Computed values

At the DFT-r2SCAN level, an O vacancy with 2 H atoms added near the interface between amorphous SiO2 and β-Ga2O3(-201) (1.0 Å from interface 1 on the β-Ga2O3 side) (remark: one site in one model; not checked against measurements) shows a binding energy (positive if bound) relative to 2 separate atoms of interstitial H 5.9 Å into the amorphous SiO2 (Fermi level at the CBM of β-Ga2O3) of 1.19 eV.